Calculated properties

Q: What does DFT (r2SCAN) give for tetragonal SnPt₄Sc₅ in No. 123?
A: The mean Bader charge (Sc) is 1.63 e, the mean Bader charge (Pt) is -1.74 e and the mean Bader charge (Sn) is -1.17 e.

Q: What does DFT (r2SCAN) give for monoclinic K₃HSe₂O₈ in No. 15?
A: The elastic constant (C46) is 3.8 GPa.

Task: estimate the DFT (r2SCAN) result for tetragonal InNi₂Ti₂ in No. 136.
Answer: width of hyperbolic range 0.00 eV and mean interband ε2 from 800 to 2500 nm 37

Q: What does DFT (r2SCAN) give for Hf8Co2Pt in C2/m?
A: The nearest neighbours (Hf–Co) is 2.38 Å and the nearest neighbours (Hf–Pt) is 2.78 Å.

Task: estimate the DFT (r2SCAN) result for orthorhombic Ag₂K₂GeS₄ in No. 70.
Answer: mean electron effective mass 0.32 electron masses

Task: estimate the r²SCAN+rVV10 result for monoclinic TiTeSe in No. 10.
Answer: electrons per atom (filled shells, Se 4p) 4.5 and band centre from the Fermi level (filled shells, Se 4p) -3.19 eV

Task: estimate the r²SCAN + SOC result for SiS2-type BeI₂.
Answer: valence spin splitting 0.00 meV, valence spin splitting coefficient α 0.00 eV Å, conduction spin splitting 0.00 meV and conduction spin splitting coefficient α 0.00 eV Å

Task: estimate the DFT (r2SCAN) result for La4Sn5Ge2 in P2/m.
Answer: elastic constant (C44) 44.1 GPa, elastic constant (C55) 21.6 GPa, elastic constant (C66) 40.9 GPa, elastic constant (C15) -2.0 GPa, elastic constant (C25) 2.5 GPa and elastic constant (C35) 3.8 GPa

Q: What does DFT (r2SCAN) give for tetragonal Ga₄Au₈La in No. 139?
A: The field gradient Vzz (La) is 1.88 ×10²¹ V/m², the field gradient's asymmetry (La) is 0.00, the quadrupole coupling size (La) is 9.37 MHz, the highest NQR line (La) is 2.01 MHz, the field gradient Vzz (Ga) is -2.68 ×10²¹ V/m² and the field gradient's asymmetry (Ga) is 0.29.

Q: What does r²SCAN+rVV10 shifted to the HSE06 gap give for orthorhombic Bi₂TlRbCs₂ in No. 72?
A: The refractive index at long wavelengths is 3.28, the electronic permittivity is 10.7, the refractive index at 589 nm is 3.81, the birefringence at long wavelengths is 0.269, the birefringence at 589 nm is 1.915 and the onset of direct absorption at 1 per μm is 0.74 eV.

Q: What does DFT (r2SCAN) give for ScMgPt in Pnma?
A: The states at the Fermi level per eV per atom of its element (Sc 3d) is 0.74 and the states at the Fermi level per eV per atom of its element (Pt 5d) is 0.10.

Task: estimate the DFT (r2SCAN) result for RuPd2In3 in P4/mmm.
Answer: electrons per atom (filled shells, In 5p) 2.0 and band centre from the Fermi level (filled shells, In 5p) -3.87 eV

Q: What does r²SCAN+U give for monoclinic MoYCa₂O₆ in No. 14?
A: The mean Bader charge (Ca) is 1.60 e, the mean Bader charge (Y) is 2.20 e, the mean Bader charge (Mo) is 2.67 e and the mean Bader charge (O) is -1.35 e.

Q: What does DFT (r2SCAN) give for tetragonal Zn₄Pt₃Ni in No. 139?
A: The mean Bader charge (Ni) is -0.02 e, the mean Bader charge (Pt) is -0.76 e and the mean Bader charge (Zn) is 0.57 e.

Task: estimate the DFT (r2SCAN) result for orthorhombic RhLa₂Ge in No. 38.
Answer: plasma frequency 3.11 eV, rms Fermi velocity 3.15 ×10⁵ m/s, resistivity times mean free path 17.3 ×10⁻¹⁶ Ω m², lowest plasma frequency 2.13 eV, highest plasma frequency 3.52 eV and resistivity times mean free path along best axis 13.5 ×10⁻¹⁶ Ω m²

Q: What does r²SCAN+rVV10 give for orthorhombic Fr₂PoS₂ in No. 36?
A: The electrons per atom (filled shells, Po 6p) is 3.7, the electrons per atom (filled shells, S 3p) is 4.9 and the band centre from the valence band top (filled shells, S 3p) is -1.76 eV.